Simulation summary

crystal & case & functional & remark & solution energy relative to rutile TiO$_2$ and monoclinic HfO$_2$ [eV per Ti] & absolute change in vacuum-level offset upon doping [eV] \\
\hline
a free-standing (001) film of 6 cation layers cut from antipolar orthorhombic (Pbca) Hf0.5Zr0.5O2 & indexed on a 10.0 × 5.2 × 5.1 Å cell, Hf and Zr in alternate planes, bare, doped with 1 Ti for Hf per 53 Å² cell, dopants in the middle layers & PBEsol on r2SCAN+rVV10 geometries & not checked against measurements & 0.418 & 0.02 \\